Simulation summary

2H-WS2 (P63/mmc) with a substitutional P_S density of 5.7×10²⁰ cm⁻³ (1.56% of the S sublattice), bulk layered crystal, periodic array of neutral dopants, at the undoped r2SCAN+rVV10 lattice, site symmetry 3m by r2SCAN+rVV10 (remark: not checked against measurements) → average distance from P to its nearest neighbors 2.431 Å, P displacement from the substitutional site 0.05 Å, average first-shell distance around the replaced atom in the undoped lattice 2.409 Å
SiGe (F-43m) with P on 0.926% of the Si sites (2.2×10²⁰ cm⁻³), ordered alloy, periodic array of neutral dopants, at the undoped r2SCAN lattice, site symmetry -43m by r2SCAN (remark: not checked against measurements) → average distance from P to its nearest neighbors 2.415 Å, P displacement from the substitutional site 0.00 Å, average first-shell distance around the replaced atom in the undoped lattice 2.402 Å